amorphous SiO2 with 4.1×10¹⁴ OH/cm², reaction O-H* + MoCl5 → O-MoCl4* + HCl at a full inhibitor layer of (3-aminopropyl)triethoxysilane (bound by APTES + H* → SiC7H18NO2* + C2H6O; 1.4 per nm²), less one molecule per cell,, 1.45 nm² supercell, gas pressure 10 Pa by transition-state theory on HSE06-D3(BJ)//r²SCAN+rVV10 (remark: not checked against measurements; an unconfirmed saddle; one patch of a glass that a learned potential made; the slab has a lower form; with estimated vibrations) → Ea(from adsorbed state, 400 °C) in the Arrhenius rate law 1.06 eV, log10[k(400 °C)/s⁻¹] for the adsorbed precursor state reacting 5.2, log10 kr (reverse reaction, kr in s⁻¹) at 400 °C 8.3, log10 γ (γ = reaction probability per collision) at 400 °C -1.4